Crystal, Symmetry, Theory, Computed E_gap [eV]
In4Tl3KTe8, "P422, tetragonal", HSE, 1.5
YTl2Sb4O12Cl, "P-31c, trigonal", HSE, 2.2
zinc diselenide, "P42/m, tetragonal", HSE, 1.6
PbW4V, "I4/mmm, tetragonal", r²SCAN, 0.0
Ba2Sc2(B2O5)(BO3)2, P21/c, HSE, 6.0
Y2ReO6, P42/mnm, r²SCAN, 0.4
gallium antimonate, "Pnc2, orthorhombic", HSE, 3.3
Bi3Sc5, "P63/mcm, hexagonal", r2SCAN+rVV10, 0.0